DFT results

With r2SCAN, we obtain for an O atom (bonded to 1 In and 2 Ga; 2.67 Å from the defect) at an O vacancy holding one H (charge -1; as H on metal; the missing O was bonded to 2 In, 1 Ga and 1 Zn; nearest metals Zn at 1.6 Å, In at 2.0 Å, In at 2.7 Å, Ga at 3.3 Å and Zn at 3.4 Å) in reduced-density amorphous InGaZnO4 (ρ = 5.53 g cm⁻³) (remark: not checked against measurements; a learned potential made the glass; metals trap two of the electrons, and in HSE06 such forms are almost never as stable as charge +1; includes a lasting rearrangement of the glass; without the cell's charged background, about 0.2 eV higher per unit of positive charge; with the core hole its sign may differ) an initial-state contribution to the O 1s binding energy shift from the average over O atoms in the defect-free film of 0.26 eV and an O 1s binding energy shift without final-state effects, relative to the same atom in the absence of the defect of -0.12 eV.